DFT results

V<sub>6</sub>MoFe [#200]
functional: HSE06 hybrid DFT
remark: doubtful: it includes the strain energy of another functional's geometry
E − E(P4/mmm): 113.4 meV per atom

ScPd<sub>6</sub>Sn<sub>2</sub> [#189]
functional: PET-MAD-S 1.6 (machine-learned potential)
formation energy: -0.59 eV per atom

Na<sub>4</sub>GaCl<sub>5</sub> [#12], +2% biaxial strain parallel to (001)
functional: HSE06 hybrid DFT
calculated bandgap: 4.74 eV

AlAu<sub>3</sub>O<sub>6</sub> [#2]
functional: HSE06 hybrid DFT
calculated bandgap: 2.39 eV

Co<sub>7</sub>Cu [#225]
functional: SevenNet-0 (machine-learned potential)
remark: without LO-TO splitting
highest optical phonon frequency at Γ: 249 cm^-1

La<sub>2</sub>Zr<sub>2</sub>Se<sub>7</sub> [#227]
functional: r2SCAN meta-GGA
remark: doubtful
harmonic average of the effective mass of holes over crystal directions: 0.274 m0

Cu<sub>2</sub>TiSeTe<sub>2</sub> [#36], ε_[010] = -0.5%, uniaxial
functional: HSE06 hybrid DFT
calculated bandgap: 0.00 eV

Zr<sub>2</sub>I<sub>4</sub>BrCl [#6]
functional: HSE12s
calculated bandgap: 0.83 eV

RhNi<sub>3</sub>Pd<sub>2</sub> [#123]
functional: MACE-MPA-0 (machine-learned potential)
B<sub>0</sub>: 187 GPa

beta-beryllium monoxide, ε_[100] = -3%, uniaxial
functional: DFT (PBEsol)
E(ε) − E(0): 5.557 meV per atom
uniaxial stress (+ tensile, − compressive): -7.244 GPa

Ag<sub>3</sub>Ge [#194]
functional: r2SCAN+rVV10
density of states within about 0.2 eV of the Fermi energy: 0.256 states/eV per atom

Y<sub>2</sub>ScZn<sub>6</sub>Al<sub>6</sub> [#69], ε_[001] = -2.4%, uniaxial
functional: DFT (PBEsol)
density of states within about 0.4 eV of the Fermi energy: 0.278 states/eV per atom
E(ε) − E(0): 5.211 meV per atom
uniaxial stress (+ tensile, − compressive): -4.040 GPa